InFeNa₂O₄ (P2/m)
functional: r²SCAN+U shifted to the HSE06 gap
refractive index n for 589 nm light polarised normal to (001): 1.88
refractive index for 589 nm light polarised parallel to the a-axis: 2.03
refractive index nb at 589 nm: 2.05

NaAgIrF6 (P-31c)
functional: r²SCAN shifted to the HSE06 gap
ordinary refractive index at 589 nm: 1.87
refractive index along the c axis at 589 nm: 1.94